Calculated properties

## K5Mo3Re8O31 (Amm2)
DFT-r2SCAN results
theoretical band gap: 0.0 eV

## CrAsO4 (I41md, No. 109)
r2SCAN+U results
density: 5.51 g/cm³
energy above competing phases: 7 meV/atom

## Rb4Cu5O10 (Fmmm)
DFT-r2SCAN results
magnetic moment: 0.1 μB per atom

## CrMn3MgO8 (Cm, No. 8)
r2SCAN+U results
volume: 11 Å³ per atom

## tuite (Ca3P2O8)
DFT-r2SCAN results
magnetic moment: 0.0 μB per atom

## MgBiO2I (P4mm, No. 99)
G0W0 from r2SCAN (with r2SCAN's spin-orbit coupling added) results
theoretical least direct gap by G0W0 with spin-orbit coupling: 3.32 eV
theoretical excess of the least direct gap over the band gap by G0W0 with spin-orbit coupling: 0.22 eV

## Cr3Rb2Te2S2 (Fmm2, No. 42)
r2SCAN+rVV10 results
density: 4.31 g/cm³
energy above competing phases: 87 meV/atom
cohesive energy: 3.51 eV/atom

## ReDyB3 (P21/m, No. 11)
DFT-PBE results
bulk modulus: 219 GPa